First-principles data

Within r2SCAN, orthorhombic Co-Ir compound Co$_{3}$Ir (Pmmn) is found to have a resistivity × MFP, worst axis of 10.7 ×10⁻¹⁶ Ω m² and a transport spin polarization of 29 %.
Within r2SCAN, tetragonal Mg-Ag-Sn compound MgAg$_{6}$Sn$_{2}$ (P4$_{2}$/mnm) is found to have an imaginary part of the dielectric constant due to interband transitions at 3 eV of 9.6 and an imaginary part of the dielectric constant due to interband transitions at 5 eV of 3.5.
Within r2SCAN, Y5Ru4Sn (P4/mmm) is found to have an imaginary part of the dielectric constant due to interband transitions at 0.5 eV of 54, an imaginary part of the dielectric constant due to interband transitions at 0.75 eV of 30, an imaginary part of the dielectric constant due to interband transitions at 1 eV of 35, an imaginary part of the dielectric constant due to interband transitions at 1.25 eV of 21, an imaginary part of the dielectric constant due to interband transitions at 1.5 eV of 17 and an imaginary part of the dielectric constant due to interband transitions at 2 eV of 14.
orthorhombic Y$_{3}$GeO$_{7}$ (C222$_{1}$) was studied in r2SCAN, where its DOS effective mass m$_{d}$* of the conduction band equals 4.2 m_0, its effective density of states in the conduction band at room temperature equals 2.2e+20 cm^-3, its spacing of the two lowest conduction bands in the spin channel of the CBM equals 0.05 eV, its absolute energy difference between the majority- and minority-spin conduction band edges equals 4.34 eV, its effective mass (holes) equals 2.4 m_0 and its m$_{dh}$* equals 2.2 m_0.
orthorhombic Th-Fe-Al compound ThFe$_{2}$Al$_{10}$ (Cmcm) was studied in r2SCAN, where its resistivity × MFP, worst axis equals 57.6 ×10⁻¹⁶ Ω m².
tetragonal Ag$_{4}$SnTe$_{5}$ (silver tin telluride) (I4/m) was studied in r2SCAN+rVV10, where its volume per atom equals 25 Å³/atom.
Within r2SCAN, CaZn2(PO4)2 (P-1) is found to have a bulk/shear modulus ratio of 2.13, a longitudinal acoustic velocity of 5.50 km/s, a transverse wave speed c$_{T}$ of 2.96 km/s, an average acoustic velocity of 3.30 km/s, a θ$_{Debye}$ of 422 K and a minimum lattice contribution to the thermal conductivity of 1.2 W m-1 K-1.
AgAlCr4Te8 (F-43m) was studied in r2SCAN+rVV10, where its magnetic moment per atom equals 0.9 μB per atom.
Within r2SCAN, orthorhombic CaPd$_{2}$As (calcium palladium arsenide) (Pnma) is found to have an imaginary part of the dielectric constant due to interband transitions at 3 eV of 12 and an imaginary part of the dielectric constant due to interband transitions at 5 eV of 5.9.
monoclinic Zn$_{3}$TeS$_{2}$ (Cc) was studied in r2SCAN, where its bulk/shear modulus ratio equals 2.09, its longitudinal acoustic velocity equals 4.74 km/s, its transverse wave speed c$_{T}$ equals 2.56 km/s, its average acoustic velocity equals 2.86 km/s, its θ$_{Debye}$ equals 303 K and its minimum lattice contribution to the thermal conductivity equals 0.69 W m-1 K-1.
tetragonal Na$_{2}$CdSiS$_{4}$ (I$\bar{4}$) was studied in r2SCAN, where its shortest Si–S bond length equals 2.13 angstrom, its shortest Cd–S bond length equals 2.53 angstrom and its shortest Na–S bond length equals 2.70 angstrom.
Within r2SCAN, triclinic Mg-Ag-In compound Mg$_{4}$Ag$_{2}$In$_{3}$ (P$\bar{1}$) is found to have a plasma energy of 6.82 eV, an rms band velocity at the Fermi level of 10.4 ×10⁵ m/s, a product of resistivity and mean free path of 11.8 ×10⁻¹⁶ Ω m², a minimum unscreened plasma frequency of 6.19 eV, a ħω_p (max) of 7.32 eV and a ρ × λ (best axis) of 10.7 ×10⁻¹⁶ Ω m².